Computed values

Cd<sub>4</sub>HgS<sub>5</sub> (space group Cm, no. 8), neutral point defect Hg<sub>i</sub>, 30 atoms/cell; GGA-PBE; largest shift of a host atom 1.182 Å
AlAs<sub>2</sub>FeO<sub>6</sub> (space group R3m, no. 160), neutral point defect O<sub>i</sub>, 40 atoms/cell; GGA-PBEsol; largest shift of a host atom 0.106 Å
GeSi9 (space group Cm), neutral Si interstitial, 30-atom cell; GGA-PBEsol; largest shift of a host atom 0.180 Å
Cd<sub>5</sub>S<sub>2</sub>SeTe<sub>2</sub> (space group Cm, no. 8), neutral point defect S<sub>i</sub>, 30 atoms/cell; r²SCAN; largest shift of a host atom 0.931 Å